Crystal & Symmetry & Case & Method & Remark & Result \\
\hline
monoclinic ZrO2 & P21/c & Sc on Zr's site next to Ti on Zr's site, charge 0, spin 1/2, about C1 symmetry, nucleus: Sc with 7 O at 2.12 to 2.34 Å, part of the defect, 2.19 Å from the atom with the most spin & HSE06 & transition-metal guests' couplings missed their lab check; a lower, rearranged state exists & A(⁴⁵Sc) principal value of smallest magnitude -11.0 MHz; principal ⁴⁵Sc hyperfine coupling constant (second largest in magnitude) -12.7 MHz; largest-magnitude principal value of the ⁴⁵Sc hyperfine tensor -13.2 MHz; core contribution to the ⁴⁵Sc Fermi contact term 1.14 MHz \\
amorphous gallium zinc oxide with an atomic Ga:Zn ratio of 1:1 & - & 90 O atoms, defect-free, quenched sample 7 & HSE06 on r2SCAN geometries & such values missed their lab check; a learned potential made the glass & ¹⁷O C_Q magnitude averaged over all sites 4.22 MHz; mean absolute value of C_Q (e²qQ/h) for ¹⁷O at the 60 sites bound to 3 metal centres 4.94 MHz; mean absolute value of C_Q (e²qQ/h) for ¹⁷O at the 30 sites bound to 4 metal centres 2.78 MHz \\
In-Ga-Zn oxide (amorphous, 1:1:4 metal atomic ratio) & - & Ga atom (bonded to 4 O; 2.95 Å from the defect) at an O vacancy (charge +2; the missing O was bonded to 1 Ga and 3 Zn; nearest metals Ga at 1.8 Å, Zn at 2.0 Å, Zn at 2.3 Å, Zn at 2.5 Å and Ga at 2.9 Å) & r2SCAN & not checked against measurements; a learned potential made the glass; without the cell's charged background, about 0.2 eV higher per unit of positive charge; with the core hole its sign may differ & initial-state contribution to the Ga 1s binding energy shift from the average over Ga atoms in the defect-free film 0.73 eV; initial-state Ga 1s core-level shift (CLS) from the same atom's binding energy in the pristine structure 0.58 eV \\
W on Zn's site with added H near the interface of amorphous HfO2 on amorphous InGaZn4O7 & - & 0.3 Å into the amorphous HfO2 from interface 1 & HISS & one site in one model; one charge is only metastable; the passivant doesn't stay bonded at the defect; includes a wider rearrangement of the stack; the same calculation in HSE06 missed its lab check & (+4/+3) charge transition level above the VBM of amorphous InGaZn$_{4}$O$_{7}$ 4.56 eV \\
interstitial C near the interface of SiO2 on 4H-SiC(1-100) & - & 1.0 Å into the amorphous SiO2 from interface 1, bonded to 1 C + 1 O at charge +2, bonded to 1 O at charge -2 & HSE06 & one site in one model; includes a wider rearrangement of the stack; its rebonding leaves an atom further out short of a bond; this method missed its lab check & vertical transition level for charge 0 to -1 above the VBM of 4H-SiC 3.69 eV; relaxation energy after the vertical transition from charge 0 to -1 0.92 eV; vertical transition level for charge -1 to 0 above the VBM of 4H-SiC 1.26 eV; relaxation energy after the vertical transition from charge -1 to 0 1.52 eV; 1D configuration coordinate offset ΔQ, charge states 0/-1 2.0 amu^½ Å \\
N2H4 adsorbed on bare monoclinic HfO2(001) & - & coverage 0.95 per nm², intact & HSE06-D3//r2SCAN+rVV10 & the surface is metastable, as it has a lower form & binding energy to the surface (negative if bound) -2.01 eV \\
amorphous Ga-Zn oxide (Ga:Zn = 1:2) & - & Zn atom (neighbours O at 1.90, 1.96 and 2.09 Å; nearest metal Ga at 2.57 Å; 1.41 Å from the defect) at an O vacancy (charge +1; the missing O was bonded to 2 Ga and 1 Zn; nearest metals Zn at 1.4 Å, Ga at 2.1 Å, Ga at 2.5 Å, Ga at 2.7 Å and Ga at 3.3 Å) & HSE06 on r2SCAN geometries & not checked against measurements; a learned potential made the glass; the isotropic part lacks core polarization; this form is never the stable one in HSE06 & a$_{iso}$(⁶⁷Zn) 123 MHz; smallest-magnitude principal value of the ⁶⁷Zn hyperfine tensor 109 MHz; ⁶⁷Zn hyperfine tensor eigenvalue of second-largest magnitude 119 MHz; principal ⁶⁷Zn HFCC (largest in magnitude) 139 MHz \\
free-standing Hf$_{0.5}$Zr$_{0.5}$O$_{2}$ slab (parent phase: monoclinic P21/c, orientation: (011), cation layers: 8) & - & Hf and Zr in alternate planes, with 1 HF taken up on each face per 38 Å² cell & r2SCAN+rVV10 & not checked against measurements; sensitive to the arrangement of H & absolute value of the vacuum-level discontinuity across the film 0.06 eV; ionisation energy minus that of the adsorbate-free film (taken from the bulk valence band edge, mean of both sides) 1.29 eV \\
a shorted capacitor of polar (Pca21) Hf0.5Zr0.5O2 (111) between Ru(0001) electrodes & - & 6 cation planes thick, ordered alloy, hcp Ru strained to fit the film, abrupt single-domain model, polarization counted from cubic fluorite, with Ta in place of the metal of the electrode's first plane at its top interface, polarized toward the top interface & r2SCAN+rVV10 & not checked against measurements; the film became distorted at an interface & through-thickness electric field in the film (positive along P, negative against it) -3.7 MV/cm \\
β-Si$_{3}$N$_{4}$(0001) with 6.0 NH$_{2}$/nm² and 6.0 NH/nm² & - & band of the Si-N stretch of NH2 bonded to Si (mixed with the motion of the slab's own bonds; one mode per cell) at the reacting site before the step N-H* + SiCl4 → N-SiCl3* + HCl, 1.5 nm² cell & r2SCAN+rVV10 & - & average length of the stretching bonds 1.728 Å; bond-parallel Cartesian force constant k$_{∥}$ between the two bonded atoms 20.2 eV/Å²; contribution of the assigned motion to the band 79 % \\
amorphous indium gallium oxide with an atomic In:Ga ratio of 1:5 & - & O atom (bonded to 4 Ga; to 3 Ga without the defect; 3.78 Å from the defect) at an O vacancy (charge +2; the missing O was bonded to 3 Ga; nearest metals Ga at 2.0 Å, Ga at 2.0 Å, Ga at 2.3 Å, Ga at 2.8 Å and Ga at 3.0 Å) & HSE06 on r2SCAN geometries & such values missed their lab check; a learned potential made the glass & oxygen-17 quadrupolar coupling C_Q 4.38 MHz \\
freestanding anatase-phase (I41/amd) TiO$_{2}$ nanosheet with (101) faces and 6 cation layers & - & 2×1 cell, bare, doped with 1 Be for Ti and 1 O vacancy per 39 Å² cell, dopants in the outermost cation layer & PBEsol on r2SCAN+rVV10 geometries & the same calculation in r2SCAN+rVV10 missed its lab check & Be segregation energy from the middle of the slab, negative values favourable -0.792 eV per Be \\